First-principles data

a 5-atom Zn cluster on the β-Si3N4(10-10) surface terminated by 4.5 NH2 and 4.5 NH per nm² (adsorption only, no surface reaction) was studied in r2SCAN+rVV10 (remark: this method missed its lab check; the flat form isn't level), where its energy of the heaped or upright form less the flat-lying form equals -1.25 eV.
Within r2SCAN+rVV10, the band of the Ga-O stretch of OH bonded to Ga (mixed with the motion of the slab's own bonds; the higher in wavenumber of 2 such; one mode per cell) at the reacting site after the step O-H* + AlMe3 → O-AlMe2* + CH4 on OH-terminated amorphous InGaZnO4 (6.9 OH nm⁻²) (A_cell = 1.2 nm²) (remark: not checked against measurements; one small patch, and a learned potential made the glass; the product may have lower forms) is found to have an infrared intensity (per cell, field normal to the surface) of 19 km/mol.
An O atom (bonded to 3 In and 1 Zn at 1.99 to 2.21 Å) in In-Zn-O in the amorphous phase (In:Zn at. ratio 2:1) (quenched sample no. 6, free of defects) was studied in r²SCAN (remark: such values missed their lab check; a learned potential made the glass), where its quadrupole coupling C_Q of ¹⁷O equals -3.03 MHz and its field-gradient asymmetry η equals 0.12.
Si-terminated hexagonal MoSi2(10-11) with subsurface interstitial O (oxygen overlayer of 5.6 atoms/nm² (4 per cell), most loosely bound atom at its most stable interstitial site 2.15–4.3 Å deep, others left adsorbed) was studied in BEEF-vdW on rescaled rev-vdW-DF2 geometries (remark: the same calculation in rev-vdW-DF2 missed its lab check on pure metals), where its energy relative to O on the surface equals 3.46 eV.
Vacancy-assisted Be migration in Ni2Al3 [P-3m1, No. 164] (substitutional on the Al site, paired with V_Al) was studied in PBEsol on r2SCAN geometries (remark: not checked against measurements), where its solute-vacancy binding energy (positive if they attract) equals 0.03 eV.
an interstitial C defect in the near-interface region of a SiO2/4H-SiC(11-20) stack (0.7 Å into amorphous SiO2 from interface 2, bonded to 1 C + 1 O at charge +2 and to 1 O + 2 Si at charge -2) was studied in TASK (remark: one site in one model; one charge is only metastable; includes a wider rearrangement of the stack; the defect moves or rebonds away from this site; its depth differs with its charge; the same calculation in HSE06 missed its lab check), where its transition level above valence band of 4H-SiC (-1/-2) equals 3.62 eV.
a 3-layer stack of BN in Ab Ca Ac stacking (stacking listed bottom to top, anions in uppercase) was studied in optB86b-vdW (remark: not checked against measurements; this method probably binds layers somewhat too strongly), where its interlayer binding energy (per interface) equals 24.90 meV/Å².
A Mg substitutional neighboring an O substitutional in cubic diamond (carbon) (charge +1, spin 3/2, about Cs symmetry, nucleus: Mg with 1 O at 1.72 Å and 10 C at 1.87 to 2.58 Å, part of the defect, 2.35 Å from the atom with the most spin) was studied in r2SCAN on HSE06 geometries (remark: the ground state is unsure), where its quadrupole coupling eQVzz/h of ²⁵Mg equals -22.8 MHz and its net spin on the atom (in its Voronoi cell) equals 0.125 electrons.
Within PBEsol, randomly distributed Si vacancies in titanium monosilicide [Pnma, No. 62] (defect concentration 24% on the Si sublattice, 12.0 per 100 sites overall, FM starting configuration) (remark: the lattice partly rebuilt itself on relaxing; a cell changed shape, which a film might not allow; not fully relaxed; relaxed without spin) is found to have a typical distance from Si to the nearest Si of 2.36 Å, a typical distance from Si to the nearest Ti of 2.50 Å and a typical distance from Ti to the nearest Ti of 2.99 Å.
A S substitutional on O neighboring a Li interstitial defect in monoclinic hafnia [P2_1/c, No. 14] (charge state +1, at the O site coordinated by 3 Hf at 2.04–2.14 Å) was studied in r²SCAN, where its Bader charge of Hf (one atom 2.0 Å from the defect's centre) equals 2.50 e, its Bader charge of O (one atom 2.2 Å from the defect's centre) equals -1.33 e, its Bader charge of O (one atom 2.3 Å from the defect's centre) equals -1.35 e, its Bader charge of O (one atom 2.4 Å from the defect's centre) equals -1.36 e, its Bader charge of Hf (one atom 2.4 Å from the defect's centre) equals 2.58 e and its Bader charge of O (one atom 2.7 Å from the defect's centre) equals -1.38 e.
Within rev-vdW-DF2, Al(CH3)2Cl adsorbed on Al/Co-terminated CoAl(110) precovered with 3.3 CH2CHCH2 per nm² (0.91 nm² cell) is found to have a net Bader charge on the adsorbate of -0.07 e, a work function change on adsorption of 0.45 eV and a highest harmonic wavenumber of the adsorbate of 3027 cm-1.
An O atom (bonded to 3 In and 1 Zn; 3.75 Å from the defect) at an O vacancy (charge 0; the missing O was bonded to 3 In and 1 Zn; nearest metals In at 2.0 Å, In at 2.2 Å, In at 2.5 Å, Zn at 3.3 Å and In at 3.5 Å) in In-Zn-O in the amorphous phase (In:Zn at. ratio 5:1) was studied in r²SCAN (remark: not checked against measurements; a learned potential made the glass; it may ionize in a larger cell; with the core hole its sign may differ), where its initial-state O 1s binding-energy shift (relative to its element's mean in the defect-free film) equals -0.20 eV and its initial-state O 1s binding-energy shift (relative to the same atom without the defect) equals -0.07 eV.
Within r2SCAN+rVV10//rev-vdW-DF2, the reaction HCOOH* → HCO* + OH* on Mo(321) precovered with 2.7 CH2CHCH2 per nm² (1.11 nm² cell) (remark: not checked against measurements) is found to have a reaction energy (each species adsorbed separately) of -1.59 eV.
a SrO-terminated SrMoO3(001) top electrode / P4mm PbTiO3(001) / SrO-terminated SrRuO3(001) bottom electrode stack in short circuit (17 cation planes thick, ending in TiO2, cubic perovskite SrRuO3 and cubic perovskite SrMoO3 strained to fit the film, abrupt single-domain model, polarized away from the top interface, reached by spontaneous reversal from the opposite polarity) was studied in PBEsol with a finer k-mesh on r2SCAN+rVV10 geometries (remark: the same calculation in HSE06 missed its lab check; carriers spilled into the film in r2SCAN+rVV10, so barriers and fields reflect a pinned band edge, not the interface), where its electron barrier (interface that the polarization points away from) equals 0.60 eV, its electron barrier (interface that the polarization points toward) equals -0.21 eV, its hole barrier (interface that the polarization points away from) equals 1.03 eV and its hole barrier (interface that the polarization points toward) equals 1.84 eV.
Within r²SCAN, Ca(i) diffusion in rutile germania (path: the lowest for long-range travel along one line, charge +2) (remark: a rival form or path lies close; not checked against measurements) is found to have a migration barrier at a hydrostatic volume change of -1.5% of 0.429 eV, a migration barrier at a hydrostatic volume change of +1.5% of 0.332 eV, a migration barrier at -2% biaxial strain in the (001) plane of 0.778 eV, a migration barrier at -1% strain under uniaxial stress along [100] in the most favourable orientation of 0.574 eV and a migration barrier at +1% strain under uniaxial stress along [100] in the most favourable orientation of 0.424 eV.
Within rev-vdW-DF2, the reaction HCOOH* → CHOH* + O* on Rh(111) precovered with 9.9 F per nm² (1.01 nm² cell) (remark: not checked against measurements) is found to have a reaction energy (each species adsorbed separately) of 0.92 eV.
An O atom (neighbours Ga at 1.85 Å (which has 4 O), In at 2.21 Å (5 O), In at 2.28 Å (6 O), In at 2.32 Å (6 O)) in In-Ga-Zn oxide (amorphous, 3:2:1 metal atomic ratio) (pristine, quenched model 2, 1 eV broadening, energies calibrated against the measured ZnO peak) was studied in r2SCAN with a full core hole (remark: not checked against measurements; a learned potential made the glass), where its peak cross-section of the O K-edge absorption (1st of 3 peaks) equals 1.12 Mb, its peak cross-section of the O K-edge absorption (2nd of 3 peaks) equals 1.13 Mb and its peak cross-section of the O K-edge absorption (3rd of 3 peaks) equals 0.72 Mb.
Within HSE06 on r2SCAN geometries, an In atom (bonded to 5 O; 3.31 Å from the defect) at an O vacancy holding one H (charge +1; as H on metal; the missing O was bonded to 2 In, 1 Ga and 1 Zn; nearest metals Ga at 1.8 Å, Zn at 2.3 Å, In at 2.6 Å, In at 2.9 Å and In at 3.1 Å) in In-Ga-Zn oxide (amorphous, 3:1:1 metal atomic ratio) (remark: such values missed their lab check, which had only other elements; a learned potential made the glass; the sign means little, as η is near 1) is found to have a quadrupole coupling C_Q of ¹¹⁵In of 131 MHz.
Within r²SCAN, an unsupported 0.78-nm-thick nanosheet with (101) faces, made of ditantalum silicide [I4/mcm, No. 140] (slab of 12 atomic layers cleaved to leave Ta 0.34 Å above the underlying Si plane on each face) is found to have a relaxed interlayer spacing (layers 1 and 2 from the top, negative as they have swapped) of -0.079 Å, a relaxed interlayer spacing (layers 2 and 3 from the top) of 0.591 Å and a relaxed interlayer spacing (layers 3 and 4 from the top) of 1.152 Å.
Within r2SCAN on HSE06 geometries, a Sc substitutional on Zr neighboring a H interstitial defect in monoclinic zirconium dioxide [P2_1/c, No. 14] (charge -1, spin 1/2, about C1 symmetry, nucleus: Zr with 7 O at 2.13 to 2.26 Å, with the most spin) (remark: hardly checked against measurements for such a metal; this charge is never the stable one; the orbital term is left out, and may be large; the isotropic part lacks core polarization; in a test radical the isotropic part was over 25% off the all-electron value) is found to have an axial ⁹¹Zr hyperfine coupling b (A∥ = a + 2b) of -8.61 MHz.
A Li substitutional on Al neighboring a S substitutional on N in wurtzite aluminum nitride (charge +2, spin 3/2, about C3v symmetry, nucleus: Al with 3 N at 1.85 to 1.86 Å and 1 S at 2.27 Å, 3.21 Å from the atom with the most spin, mean of 3 alike) was studied in HSE06 (remark: the ground state is unsure), where its quadrupole coupling eQVzz/h of ²⁷Al equals 13.3 MHz, its field-gradient asymmetry η equals 0.22, its net spin on the atom (in its Voronoi cell) equals 0.010 electrons, its net p spin on the atom (in its PAW sphere) equals 0.003 electrons and its net d spin on the atom (in its PAW sphere) equals 0.001 electrons.
Within HSE06, an As substitutional on Si neighboring antisite Si on the C sublattice in 4H-silicon carbide (4H polytype, charge 0, spin 1/2, on the hexagonal site of C and the quasi-cubic site of Si, about Cs symmetry, nucleus: Si with 4 C at 1.86 to 1.89 Å, 2.81 Å from the atom with the most spin, mean of 2 alike) (remark: this charge is never the stable one; the isotropic part lacks core polarization) is found to have a principal ²⁹Si hyperfine value (smallest in size) of -14.7 MHz, a principal ²⁹Si hyperfine value (middle in size) of -15.1 MHz and a principal ²⁹Si hyperfine value (largest in size) of -16.9 MHz.
Within r2SCAN-D4//ωB97X-D3(BJ), the gas-phase dissociation Y(NMe2)3 → Y(NMe2)2 + NMe2 (remark: not checked against measurements) is found to have a bond dissociation energy at 0 K of 3.27 eV.
An O atom (neighbours Ga at 1.81 Å (which has 4 O), Zn at 2.01 Å (3 O), In at 2.43 Å (6 O), In at 2.51 Å (6 O); 3.15 Å from the defect) at an O vacancy (charge 0; the missing O was bonded to 3 In and 1 Zn; nearest metals In at 1.7 Å, Zn at 1.8 Å, In at 2.1 Å, In at 2.6 Å and Zn at 3.5 Å) in In-Ga-Zn oxide (amorphous, 2:1:2 metal atomic ratio) was studied in LAK with a full core hole on r2SCAN geometries (remark: such values missed their lab check; a learned potential made the glass), where its shift of the onset of the O K-edge absorption (relative to the same atom without the defect) equals -0.27 eV and its shift of the centroid of the O K-edge absorption (relative to the same atom without the defect) equals -0.40 eV.
Within PBEsol ΔSCF on r2SCAN geometries, an O atom (bonded to 3 Al at 1.76 to 1.83 Å; 2.5 Å from the defect's centre; 3.3 Å into the amorphous Al2O3 from the electrode's outer plane) at an O vacancy (3.7 Å into the amorphous Al2O3 from the electrode's outer plane) in a stack of amorphous Al2O3 film with Mo(110) top and bottom electrodes and 6.2 × 10¹⁴ cm⁻² of extra oxygen (remark: atoms' shifts narrowly missed their lab check; one small model of the interface; the stack has a lower, rebuilt form; the oxide's binding energies are probably too high) is found to have a core-level O 1s binding energy (from the Fermi level, calibrated to one measured line) of 532.11 eV.
A Ga substitutional on Hf neighboring an O vacancy defect in ordered Hf0.5Zr0.5O2 [Pc, No. 7] (polar orthorhombic phase, Hf and Zr in alternate (001) planes, charge -2, spin 1/2, on the O site with 2 Hf and 1 Zr at a mean 2.11 Å, about C1 symmetry, nucleus: O with 2 Hf at 2.11 to 2.25 Å and 2 Zr at 2.16 to 2.20 Å, 2.2 Å from the atom with the most spin) was studied in HSE06, where its principal ¹⁷O hyperfine value (smallest in size) equals -2.50 MHz, its principal ¹⁷O hyperfine value (middle in size) equals -3.02 MHz, its principal ¹⁷O hyperfine value (largest in size) equals -18.7 MHz and its core-polarization part of the isotropic ¹⁷O hyperfine coupling equals 3.54 MHz.
O trapped at a vacancy of N in Ti2AlN [P63/mmc] was studied in RPBE on rescaled r2SCAN geometries (remark: not checked against measurements), where its log10 of the vacancies per host atom needed to trap half of the O (100 °C) equals -30.8, its log10 of the vacancies per host atom needed to trap half of the O (400 °C) equals -17.3 and its log10 of the vacancies per host atom needed to trap half of the O (800 °C) equals -11.1.
Within HSE06, Si on Hf's site near the interface of amorphous HfO2 on amorphous In3GaZn2O8 (2.5 Å into the amorphous HfO2 from interface 1, at a site bonded to 8 O, Fermi level at the VBM of amorphous In3GaZn2O8, against Si and hcp Hf) (remark: one site in one model; a hybrid's energy for a metal is a doubtful reference; not checked against measurements) is found to have a formation energy (charge +2) of 1.21 eV and a formation energy (charge +1) of 2.63 eV.
Within r2SCAN with HSE06 band edges, a Pb substitutional on Al in luzonite-type Ga0.75Al0.25As (chemically ordered alloy) (remark: spin-orbit coupling matters here, and is left out; this method missed its lab check) is found to have a transition level above valence band (+1/0) of 1.35 eV and a transition level below conduction band (+1/0) of 0.32 eV.
Within r²SCAN, a Mg substitutional on In neighboring a Si substitutional on In in zinc-blende indium(III) phosphide [F-43m, No. 216] (charge 0, Cs symmetry, local vibrational mode: the highest of 12 found about its light atoms, mainly a stretch of P-Si) (remark: further local modes may be missing) is found to have an isotope shift of the harmonic wavenumber (³⁰Si in place of ²⁸Si at the defect's Si) of -8.6 cm-1.
Within rev-vdW-DF2, ScCp2 adsorbed on Sc/Si-terminated ScSi(010) (axes c < a < b) (remark: this method missed its lab check) is found to have a formation energy (against Sc(s), CH4(g) and H2(g)) of 7.65 eV.
A Cd substitutional on In in bixbyite indium(III) oxide [Ia-3, No. 206] (charge 0, spin 1/2, on the In site with 6 O at a mean 2.19 Å, about C2 symmetry, nucleus: O with 3 In at 2.15 to 2.20 Å and 1 Cd at 2.25 Å, 2.82 Å from the atom with the most spin, mean of 2 alike) was studied in DD-PBE0 on HSE06 geometries, where its isotropic ¹⁷O hyperfine coupling a equals -18.0 MHz, its axial ¹⁷O hyperfine coupling b (A∥ = a + 2b) equals -25.5 MHz, its quadrupole coupling eQVzz/h of ¹⁷O equals -0.81 MHz and its net spin on the atom (in its Voronoi cell) equals 0.156 electrons.